[r²SCAN+rVV10] MgMn2Cl6 (C2/m) (remark: not the ground state): Hill shear modulus = 13.25 GPa, aggregate Young's modulus Y (VRH) = 33.65 GPa, maximum local spin moment = 4.566 μ_B, Hill-averaged Poisson ratio = 0.270
[PBEsol] Rb3RhH6 (Fm-3m): Hill shear modulus = 15.17 GPa, aggregate Young's modulus Y (VRH) = 37.91 GPa, C11 = 51.92 GPa, C12 = 11.82 GPa, C44 = 12.58 GPa
[PET-OMat-S (machine-learned potential)] Ru6Sn5P (Immm): Hill shear modulus = 47.99 GPa, aggregate Young's modulus Y (VRH) = 131.5 GPa, Hill-averaged Poisson ratio = 0.370, polycrystalline longitudinal sound velocity = 4.729 km s⁻¹, polycrystalline shear wave velocity = 2.147 km s⁻¹, Debye temperature derived from elastic moduli = 283.9 K
[r2SCAN] gamma-CuCl: Hill shear modulus = 9.72 GPa, aggregate Young's modulus Y (VRH) = 27.61 GPa, C11 = 63.51 GPa, C12 = 53.80 GPa, C44 = 15.44 GPa [observed: shear modulus 8.9 GPa, Young's modulus 24.8 GPa, C11 45.4 GPa (sphalerite), C12 36.3 GPa (cubic, single crystal, 298 K), C44 14.5 GPa (sphalerite, 300 K)]